First-principles data

| Crystal | System | Theory | Remark | O K-edge onset energy (σ = 0.25 Mb) [eV] | O K-edge XAS intensity-weighted average energy (IWAE, 528–548 eV) [eV] | E_peak (O K-edge XAS, peak 1 of 2) [eV] | O K-edge NEXAFS peak energy (2nd peak out of 2) [eV] |
|---|---|---|---|---|---|---|---|
| a-InGaZnO4 at a low density of 5.53 g/cm³ | O atom (neighbours Ga at 1.85 Å (which has 4 O), Zn at 1.94 Å (5 O), In at 2.13 Å (6 O)), non-defective cell, melt-quench realization 1, spectrum broadened by 1 eV, photon energies calibrated using the experimental ZnO peak | r2SCAN with half a core hole | such values missed their lab check; a learned potential made the glass | 531.70 | 538.61 | 534.6 | 538.2 |